DFT results

Calculations on KNaLiAs (potassium sodium lithium arsenide) (R3m) with r2SCAN yield a ρ_calc of 2.30 g/cm3, an energy above the lowest-energy combination of other phases of 55 meV/atom and an atomization energy per atom of 2.16 eV atom⁻¹.
With HSE06, we obtain for Sn4WO11 (tin tungsten oxide) (P21/c) a theoretical band gap with SOC of 3.65 eV.
Calculations on MgSi2O5 (Ccc2) with r2SCAN yield a ΔHf of -3.00 eV atom⁻¹.
Calculations on ordered Sn0.4Ge0.6Te (R3m) with r2SCAN+rVV10 yield an average volume per atom of 29.1 Å3/atom.
Calculations on LiZn3 intermetallic (P-3m1) with r2SCAN yield a ΔHf of -0.14 eV atom⁻¹.
Calculations on ordered Hg0.75Zn0.25S (P-43m) with r2SCAN+rVV10 yield an average volume per atom of 23.9 Å3/atom.
Calculations on La6Ni6P16S (Cm) with r2SCAN yield a magnetization M of 0.00 μB per atom.
With Boltzmann equation in r2SCAN, we obtain for ZnGeTeO6 (P312) a proportion of κL due to wave-like phonon tunnelling at room temperature (Boltzmann equation, r2SCAN) of 10.36 %, an anisotropy factor κ_lat(max)/κ_lat(min) at room temperature from the BTE with the r2SCAN meta-GGA of 1.03, a lowest directional κL at room temperature (r2SCAN) of 5.10 W/(m K), a r2SCAN Boltzmann-equation mean phonon linewidth relative to frequency at room temperature of 1.66 % and an average lattice thermal conductivity at room temperature from the Boltzmann transport equation with r2SCAN of 5.18 W/(m K).
Calculations on CuAu-ordered Ga0.5Al0.5N with HISS yield a band gap calculated with HISS of 5.08 eV and a theoretical difference between the lowest direct and fundamental band gaps (E_dir − Eg) in HISS of 0.00 eV.
With r2SCAN, we obtain for CaGa2AlON3 (P63mc) a Debye velocity vD of 5.21 km s⁻¹, a fastest elastic wave speed in any crystal direction of 8.82 km s⁻¹, a min. single-crystal sound speed (all directions) of 4.44 km s⁻¹, a polycrystalline acoustic impedance of 37.9 MRayl and a minimum lattice thermal conductivity at room temperature (Cahill model) of 1.41 W/(m K).
Calculations on Sc3BN (P3m1) with r2SCAN yield an incompressibility of 103 GPa.
Calculations on the (1-10) surface of Ga3OCl5 (P-1) with r2SCAN yield a specific surface energy of 0.06 J m⁻².
With r2SCAN, we obtain for BaZnF4 (barium zinc fluoride) (Cmc21) a ρ_calc of 5.21 g/cm3, an energy above the lowest-energy combination of other phases of 2 meV/atom and an atomization energy per atom of 4.58 eV atom⁻¹.
With r2SCAN, we obtain for L12 triiron aluminide (Pm-3m) a maximum local moment m_max of 2.58 μB, a spontaneous magnetization of 1.74 T, an abs((N_↑ − N_↓)/(N_↑ + N_↓)) at EF of 47 % and an energy gain of the FM state over the most stable alternative spin configuration of 136 meV per magnetic atom. Experiment gives Fe3Al (D03, Fm-3m) an ordered moment of 2.14 μB (for Fe, the other Fe site, not Fe1). Experiment gives Fe3Al (Fm-3m) a saturation magnetisation of 1.4 T.
Calculations on NaCaI3 (Fddd) with r2SCAN yield a ΔHf of -1.71 eV atom⁻¹.
Calculations on koechlinite (Bi2MoO6) with r2SCAN yield a shear modulus G of 46 GPa and a Young's modulus of 103 GPa.
Calculations on Al4Si3O12 (I-42d) (compare: mixture) with PBEsol against the same mixture relaxed again yield a ΔE vs. competing-phase mixture (PBEsol) of 15 meV/atom.
With r2SCAN+U, we obtain for Ti2O2Te (I4/mmm) a ΔHf of -2.23 eV atom⁻¹.
Calculations on Mg3AuGa3 intermetallic (C2/m) with r2SCAN yield a shear modulus G of 22 GPa and a Young's modulus of 58 GPa.
Calculations on Cu2NiGeO4 (P2/m) with r2SCAN+U yield an incompressibility of 167 GPa.
Calculations on ZnAu2O2 (zinc gold oxide) (I4/mmm) with r2SCAN yield an average volume per atom of 20.4 Å3/atom.
With r2SCAN, we obtain for Sr2SiSb4 (I-42d) an average volume per atom of 33.8 Å3/atom.
With PBEsol, we obtain for Hf12Ti8Be2Ga5Sb9(20-21) surface (P-62m) a specific surface energy of 1.76 J m⁻².
With r2SCAN, quasi-harmonic to first order, we obtain for BeGaBO4 (I-4) a mean linear thermal expansion coefficient at room temperature from r2SCAN of 3.8 ppm/K, a r²SCAN mean coefficient of linear thermal expansion (CLTE) between 300 and 1000 K of 6.2 ppm/K, a r2SCAN Grüneisen parameter γ at room temperature of 0.69 and a r2SCAN thermal pressure coefficient at room temperature of 1.89 MPa/K.